- amorphous Al2O3 film surface with an areal OH density of 7.2/nm², reaction BuPO3H2 → O2P(OH)Bu* + H* (by O-H scission; BuPO3H2 = butylphosphonic acid), 1.11 nm² cell, gas at 10 Pa: transition-state theory on ωB97M-V//r²SCAN+rVV10 (remark: r2SCAN+rVV10 missed its lab check on sticking probabilities; one patch of a glass that a learned potential made; other bonds change too; the slab has a lower form; with estimated vibrations) log k (base 10, k in s⁻¹) for the surface reaction from the adsorbed state at 250 °C 7.6
- amorphous TiO2 film surface with an areal OH density of 4.1/nm², reaction [C5H7O2]* + MoCl5 → Cl* + [C5H7O2]MoCl4* at a full inhibitor layer of acetylacetone (enol) (bound by Hacac + OH* → C5H7O2* + H2O; 2.0 per nm²), 1.46 nm² cell, gas at 10 Pa: transition-state theory on optB88-vdW//r²SCAN+rVV10 (remark: not checked against measurements; from a constrained structure, not a true saddle; one patch of a glass that a learned potential made; the constraint may raise the top; with estimated vibrations) log k (base 10, k in s⁻¹) for the surface reaction from the adsorbed state at 400 °C 9.6
- non-crystalline Si3N4 with 4.3 surface NH2 and 4.3 surface NH per square nanometer, reaction Mo(CO)6 → Mo(CO)5* + CO at a full inhibitor layer of butanoic acid (bound by nPrCOOH + NH2* → C4H7O2* + NH3; 4.3 per nm²), 1.16 nm² cell, gas at 10 Pa: transition-state theory on HSE06-D3(BJ)//r²SCAN+rVV10 (remark: not checked against measurements; its edge-sharing tetrahedra may be unusually reactive; one patch of a glass that a learned potential made; the slab has a lower form; with estimated vibrations) log k (base 10, k in s⁻¹) for the surface reaction from the adsorbed state at 250 °C -11.9
- amorphous SiO2 film surface with an areal OH density of 4.1/nm², reaction MeSH → SMe* + H* (by S-H scission, opening one of the surface's Si-O bonds; MeSH = methanethiol), 1.45 nm² cell, gas at 10 Pa: transition-state theory on ωB97M-V//r²SCAN+rVV10 (remark: r2SCAN+rVV10 missed its lab check on sticking probabilities; a lower path may exist; one patch of a glass that a learned potential made; the slab has a lower form; with estimated vibrations) log k (base 10, k in s⁻¹) for the surface reaction from the adsorbed state at 250 °C -6.0
- bare Cu(111) surface, reaction MoO2Cl2 → MoO2Cl* + Cl* at a full inhibitor layer of butylphosphonic acid (bound by BuPO3H2 → PC4H10O3* + ½ H2; 5.4 per nm²), 1.48 nm² cell, gas at 10 Pa: transition-state theory on rev-vdW-DF2//r²SCAN+rVV10 (remark: not checked against measurements; from a constrained structure, not a true saddle; includes a rearrangement of the surface; the inhibitors move aside, over an unknown barrier; the top may be a constrained point on the way into the layer; with estimated vibrations) log k (base 10, k in s⁻¹) for the surface reaction from the adsorbed state at 400 °C -4.3
- bare Ru(0001) surface, reaction [C5HF6O2]* + Ru(EtCp)2 → EtCp* + [C5HF6O2]Ru(EtCp)* (Ru(EtCp)2 = bis(ethylcyclopentadienyl)ruthenium) at a full inhibitor layer of hexafluoroacetylacetone (enol) (bound by Hhfac → C5HO2F6* + ½ H2; 2.5 per nm²), 1.57 nm² cell, gas at 10 Pa: transition-state theory on rev-vdW-DF2//r²SCAN+rVV10 (remark: not checked against measurements; from a constrained structure, not a true saddle; its electronic state is in doubt; with estimated vibrations) log k (base 10, k in s⁻¹) for the surface reaction from the adsorbed state at 250 °C -46.7
- amorphous HfO2 film surface with an areal OH density of 6.7/nm², reaction [C4H9O3P]H* + MoO2Cl2 → [C4H9O3P]MoOCl2(OH)* at a full inhibitor layer of butylphosphonic acid (bound by BuPO3H2 + OH* → PC4H10O3* + H2O; 3.3 per nm²), less one molecule per cell,, 1.19 nm² cell, gas at 10 Pa: transition-state theory on optB88-vdW//r²SCAN+rVV10 (remark: not checked against measurements; one patch of a glass that a learned potential made; with estimated vibrations) log k (base 10, k in s⁻¹) for the surface reaction from the adsorbed state at 400 °C 2.9
- amorphous Ta2O5 film surface with an areal OH density of 4.7/nm², reaction O-[C4H12NSi]* + MoO2Cl2 → O-MoOCl2(O[C4H12NSi])* at a full inhibitor layer of bis(dimethylamino)dimethylsilane (bound by SiMe2(NMe2)2 + H* → SiC4H12N* + C2H7N; 3.1 per nm²), 1.27 nm² cell, gas at 10 Pa: transition-state theory on optB88-vdW//r²SCAN+rVV10 (remark: not checked against measurements; one patch of a glass that a learned potential made; the slab has a lower form; with estimated vibrations) log k (base 10, k in s⁻¹) for the surface reaction from the adsorbed state at 400 °C -3.9